Calculated properties

crystal & system & theory & remark & result \\
\hline
surface step Si$_{3}$H$_{8}$(ads) → SiH$_{3}$SiH$_{2}$(ads) + SiH$_{3}$(ads) on Co/Si-terminated CoSi(100) with a preadsorbed acac coverage of 2.6 nm⁻² & 1.56 nm² cell, acac: acetylacetonate & harmonic transition-state theory on optB88-vdW//rev-vdW-DF2 & the same calculation in rev-vdW-DF2 missed its lab check on clean surfaces' barriers & log10 of the backward rate constant in site⁻¹ s⁻¹ at 300 °C and unit coverages 6.9; base-10 logarithm of the reaction probability per incident gas molecule at 300 °C, if not blocked by the layer -4.2 \\
surface step SiH$_{3}$CH$_{3}$* → CH$_{3}$* + SiH$_{3}$* on Si-terminated C54-TiSi$_{2}$(111) with a preadsorbed C$_{6}$H$_{6}$ coverage of 1.7 nm⁻² & supercell area of 1.82 nm² & harmonic transition-state theory on RPBE//rev-vdW-DF2 & - & log10 of the backward rate constant in site⁻¹ s⁻¹ at 300 °C and unit coverages 6.5; base-10 logarithm of the reaction probability per incident gas molecule at 300 °C, if not blocked by the layer -13.4 \\
surface reaction HI_ad → H_ad + I_ad on Mo(110) in the presence of 10.7 preadsorbed F per nm² & supercell area of 1.12 nm² & harmonic transition-state theory on RPBE//rev-vdW-DF2 & the layer rearranges into a higher form than its reference, and a lower one may exist; the layer has a lower arrangement that the search missed; the saddle is mainly another motion than the bond's breaking & log10 of the backward rate constant in site⁻¹ s⁻¹ at 300 °C and unit coverages -5.5 \\
the reaction SiH3CH3* → SiH2CH3* + H* on Si-terminated Mo3Si(110) precovered with 17.7 Si per nm² & 1.35 nm² cell & harmonic transition-state theory on rev-vdW-DF2 & this method missed its lab check on clean surfaces' barriers; the surface itself rearranges; the layer rearranges into a lower form than its reference; the search may have missed a lower arrangement of the layer & log10 of the backward rate constant in site⁻¹ s⁻¹ at 300 °C and unit coverages 1.5 \\
reaction Ru(EtCp)* → Ru(cyclo[C(CHCH3)CHCHCHCH])* + H* on Ru(10-11) & - & harmonic transition-state theory on optB88-vdW//rev-vdW-DF2 & the same calculation in rev-vdW-DF2 missed its lab check on barriers; an adsorbate's ring lies on the surface, and has nearly left its metal & log10 of the backward rate constant in site⁻¹ s⁻¹ at 300 °C and unit coverages 4.7 \\
AlH(CH$_{3}$)$_{2}$* → Al(CH$_{3}$)$_{2}$* + H* over Al-terminated Al$_{3}$Ti(110) in the presence of 3.6 N(CH$_{3}$)$_{2}$ per nm² & supercell area of 1.4 nm² & harmonic transition-state theory on r2SCAN+rVV10//rev-vdW-DF2 & the same calculation in rev-vdW-DF2 missed its lab check on clean surfaces' barriers; the layer rearranges into a higher form than its reference, and a lower one may exist; an adsorbed state may be short-lived; only an estimate, as no saddle converged & log10 of the backward rate constant in site⁻¹ s⁻¹ at 300 °C and unit coverages 11.3 \\
formation of Rh* and PF$_{3}$* from Rh(PF$_{3}$)* on Rh(111) precovered with 6.0 × 10¹⁴ P atoms/cm² & supercell area of 1.01 nm² & harmonic transition-state theory on rev-vdW-DF2 & this method missed its lab check on clean surfaces' barriers; the surface itself rearranges; the barrier may be too high, as the path starts above the reactants' lowest state & log10 of the backward rate constant in site⁻¹ s⁻¹ at 300 °C and unit coverages 4.6 \\
the reaction Si3H8* → SiH3SiHSiH3* + H* on Ni/Si-terminated NiSi(111) precovered with 1.9 dmap per nm² & 1.54 nm² cell, dmap: 1-dimethylamino-2-propoxide & harmonic transition-state theory on r2SCAN+rVV10//rev-vdW-DF2 & the same calculation in rev-vdW-DF2 missed its lab check on clean surfaces' barriers; the layer rearranges into a lower form than its reference; the layer has a lower arrangement that the search missed & log10 of the backward rate constant in site⁻¹ s⁻¹ at 300 °C and unit coverages -0.2 \\